{"compound": "YF₃(010) [Pnma] grown on Ca₄P₂O(001) [I4/mmm]", "method": "r2SCAN+rVV10", "work of separation [J/m²]": 0.47, "shortest distance across [Å]": 2.32, "interface dipole [eV]": 0.39}